Computed values

Formula, Space group, Method, Result
Hf2ZrTiN4, "Pmmm, #47", GGA-PBEsol, density of states within about 0.2 eV of the Fermi level 0.355 states/eV per atom; shear modulus (Hill average) 172.0 GPa; Young's modulus (Hill average) 428.1 GPa; Poisson's ratio (Hill average) 0.245; longitudinal speed of sound in a polycrystal 6.999 km/s; transverse speed of sound in a polycrystal 4.069 km/s
Ag7Ga, Pmmm, PET-OMAD-S (machine-learned potential), lowest optical phonon at the zone centre (negative if imaginary) 57.62 cm⁻¹